Computed values

Q: What does PBEsol+U give for MnZrF6·5H2O (C2, #5)?
A: The electronic contribution to the dielectric constant is 2.38, the lowest optic-mode frequency ω_opt,min is 68 cm^-1, the highest Γ-point phonon frequency including LO–TO splitting is 3535 cm^-1, the maximum principal refractive index n_max is 1.56 and the largest principal Born effective charge of Zr is 4.97 e.

Q: What does r2SCAN0 give for sodium holmium fluoride (NaHoF4) (P4/nbm, #125)?
A: The electronic contribution to the dielectric constant is 2.06, the lowest optical phonon frequency ω_opt(Γ) is 77 cm^-1 and the highest Γ-point phonon frequency including LO–TO splitting is 488 cm^-1.